{"formula": "amorphous HfO2 with 6.7 OH/nm²", "case": "reaction O-H* + Hf(MeCp)2Me2 → O-Hf(MeCp)2Me* + CH4 (Hf(MeCp)2Me2 = dimethylbis(methylcyclopentadienyl)hafnium) at a full inhibitor layer of butanethiol (bound by BuSH + OH* → C4H9S* + H2O; 3.3 per nm²), 1.19 nm² cell", "xc": "rev-vdW-DF2//r²SCAN+rVV10", "remark": "not checked against measurements; a surface atom is drawn up, over an unknown barrier; an unconfirmed saddle; one patch of a glass that a learned potential made", "transition-state energy relative to the separated reactants [eV]": 1.43, "energy barrier with respect to the adsorbed state [eV]": 2.16, "transition-state destabilization by the inhibitor (positive if raised), inhibited minus uninhibited surface at their respective best sites [eV]": 1.71}